HSE06 hybrid DFT predicts that the copper tin zinc oxide Cu2SnZnO4 in P2/m (at 16 GPa) has a calculated smallest direct gap of 2.187 eV and a median energy of the optical transitions of 7.541 eV.
CAM-B3LYP gives Na2H11PO8 in Pmn21 a calculated smallest direct gap of 10.39 eV.
HSE06@PBE gives the calcium zirconium tin sulfide Ca2ZrSnS6 in P21/c (+0.8% biaxial strain in the (001) plane) a calculated smallest direct gap of 1.498 eV.
PBE0 gives Al4B3P7 in Imm2 a calculated smallest direct gap of 2.377 eV.
Hartree-Fock gives S (sulfur) in C2/m a calculated smallest direct gap of 6.410 eV.
HSE06 hybrid DFT gives Ag4SiCO6 in Pm a calculated smallest direct gap of 2.205 eV.
r2SCAN meta-GGA predicts that ordered Mg0.25Cd0.75Se0.25Te0.75 in P3m1 (-2.4% biaxial strain in the (0001) plane) has a calculated smallest direct gap of 0.973 eV.
rVV10 gives C2H2N2S2 in Pbca a calculated smallest direct gap of 2.637 eV.
r2SCAN meta-GGA gives B5PAs3Sb in R3m (+2% biaxial strain in the (10-10) plane) a calculated smallest direct gap of 1.484 eV.
HSE06+D3(BJ) gives the hafnium zirconium tin sulfide HfZrSnS6 in R-3 a calculated smallest direct gap of 1.805 eV.
B3LYP gives Pb2SiTeSe3 in P21/m a calculated smallest direct gap of 2.053 eV.
HSE06 hybrid DFT predicts that the beryllium cadmium zinc selenide BeCdZnSe3 in Imm2 (-2.4% uniaxial strain along [010]) has a calculated smallest direct gap of 2.323 eV, an energy relative to the unstrained cell of 3.549 meV/atom and a uniaxial stress, positive in tension of -1.991 GPa.
r²SCAN0 gives corundum-type indium oxide a calculated smallest direct gap of 3.881 eV. Experimentally, In2O3 (Ia-3) has a band gap of 2.6 eV.
TASK predicts that Ge6SSe4Te in Cm (at 4.5 GPa) has a calculated smallest direct gap of 0.488 eV.
HSE06@PBE gives the potassium lanthanum tin oxide KLaSn2O6 in P4/mmm a calculated smallest direct gap of 3.754 eV.
SOGGA gives t-lanthanum vanadate (+2% uniaxial strain along [100], other dimensions held) a calculated smallest direct gap of 3.058 eV.
MS-PBEl predicts that the cesium lithium yttrium iodide Cs2LiYI6 in Fm-3m (+1% uniaxial strain along [110]) has a calculated smallest direct gap of 3.533 eV.
HSE06 hybrid DFT gives Cu2ZnSiSe4 (copper zinc silicon selenide) in Pmn21 (-1% biaxial strain in the (010) plane) a calculated smallest direct gap of 1.783 eV, an energy relative to the unstrained cell of 1.734 meV/atom and a mean in-plane stress, positive in tension of -1.284 GPa. As measured, unstrained Cu2ZnSiSe4 (wurtz-stannite, Pmn21) has a smallest direct gap of 2.35 eV (300 K).
DFT-LDA predicts that SrB2PtO6 in R-3 has a calculated smallest direct gap of 2.601 eV.
HSE06 hybrid DFT predicts that Al2TiO5 (aluminum titanate) in Pnnm (+3% biaxial strain in the (010) plane) has a calculated smallest direct gap of 5.541 eV and a mean in-plane stress, positive in tension of 7.994 GPa.
r2SCAN meta-GGA gives 1T-titanium disulfide (+1.5% shear strain between [1-100] and [11-20]) (remark: doubtful: the gap is so narrow that the bands may be crossed or inverted) a calculated smallest direct gap of 0.516 eV.
LAK predicts that ordered CsCaP0.5As0.5 in P4mm has a calculated smallest direct gap of 2.096 eV.
B1WC predicts that SnAs4Se7 in P-3m1 has a calculated smallest direct gap of 0.823 eV.
optB86b-vdW predicts that ordered Mg0.5Zn0.5Se in R3m has a calculated smallest direct gap of 1.558 eV.